We ran DFT (PBEsol) on the Mn$_\text{Au}$ defect in AuNa$_{3}$S$_{2}$ (space group R-3c, no. 167) (1 in 4) and found that its cell length a is 7.646 Å, its c-axis length is 16.50 Å, its average bond length at the dopant site (2 nearest neighbors) is 2.195 Å and its per-atom volume change ΔV/V$_{0}$ is 0.697 %. When trigonal In6GaAlN8 (space group P3m1, No. 156) is calculated with DFT-LDA, the cell length a is 6.794 Å and the c-axis length is 5.513 Å.